{"compound": "InAs (F-43m) with Te on 1.56% of the As sites (2.8×10²⁰ cm⁻³)", "system": "periodic array of neutral dopants, at the undoped r2SCAN+rVV10 lattice, site symmetry -43m", "method": "r2SCAN", "remark": "not checked against measurements", "⟨dNN⟩ around Te [Å]": 2.876, "magnitude of the Te off-centring from the lattice site [Å]": 0.00, "mean NN distance dNN of the replaced atom (undoped host) [Å]": 2.634}
{"compound": "GaAs (F-43m) with Te on 6.25% of the As sites (1.4×10²¹ cm⁻³)", "system": "periodic array of neutral dopants, at the undoped r2SCAN lattice, site symmetry -43m", "method": "r2SCAN", "remark": "not checked against measurements", "⟨dNN⟩ around Te [Å]": 2.677, "magnitude of the Te off-centring from the lattice site [Å]": 0.00, "mean NN distance dNN of the replaced atom (undoped host) [Å]": 2.454}
{"compound": "Si (Fd-3m) doped with 0.463 at.% substitutional Te (2.3×10²⁰ cm⁻³)", "system": "periodic array of neutral dopants, at the undoped r2SCAN lattice, site symmetry -43m", "method": "r2SCAN", "remark": "not checked against measurements", "⟨dNN⟩ around Te [Å]": 2.660, "magnitude of the Te off-centring from the lattice site [Å]": 0.00, "mean NN distance dNN of the replaced atom (undoped host) [Å]": 2.357}